DFT results

formula	symmetry	case	theory	remark	result
NaAlSe2	I-42d	-	LDA	-	heat of formation -1.03 eV/atom
cubic perovskite BaNbO3	Pm-3m	Y substituting for Ba, 1 in 8	r2SCAN+D3(BJ)-ATM+SOC	doubtful	average DOS within approximately ±0.4 eV of the Fermi level 0.302 states/eV per atom